Within r²SCAN+rVV10, a loss peak (mostly the O-H stretch of hydrogen-bonded OH bonded to Si) in the infrared difference spectrum (after less before, reacting groups only, field normal to the surface, 20 cm-1 line width) of the step O-H* + SiMe3(NMe2) → O-SiMe3* + HNMe2 on α-quartz SiO2(0001) covered with geminal silanols at a density of 9.7 nm⁻² (A_cell = 1.4 nm²) (remark: not checked against measurements; the product may have lower forms) is found to have an IR band strength lost per cell, taken as that of one line with the same peak amplitude of 12 km/mol. Within rev-vdW-DF2, the band of the Mo-Cl stretch of Cl bonded to Mo (one mode per cell) at the reacting site after the step MoCl5 → MoCl4* + Cl* on clean (-111) facet of m-HfO2 (A_cell = 1.3 nm²) (remark: the product may have lower forms) is found to have an average length of the stretching bonds of 2.258 Å.